{"compound": "Ni5Ga3Ge2", "space_group": "Cmcm", "method": "r²SCAN", "elastic constant (C11) [GPa]": 290, "elastic constant (C12) [GPa]": 119, "elastic constant (C13) [GPa]": 105, "elastic constant (C22) [GPa]": 271, "elastic constant (C23) [GPa]": 104, "elastic constant (C33) [GPa]": 250}
{"compound": "K4CdF6", "space_group": "R-3c", "method": "r²SCAN shifted to the HSE06 gap", "refractive index at long wavelengths": 1.43, "electronic permittivity": 2.05, "refractive index at 589 nm": 1.44, "birefringence at long wavelengths": 0.006, "birefringence at 589 nm": 0.006, "Abbe number": 88}
{"compound": "orthorhombic Ca3GaN3", "space_group": "No. 64", "method": "r²SCAN shifted to the HSE06 gap", "refractive index at long wavelengths": 2.30, "electronic permittivity": 5.28, "refractive index at 589 nm": 2.40, "birefringence at long wavelengths": 0.062, "birefringence at 589 nm": 0.072, "Abbe number": 16}
{"compound": "trigonal AlAsSeSi", "space_group": "No. 156", "method": "r²SCAN+SOC", "r2SCAN gap with the coupling [eV]": 1.17}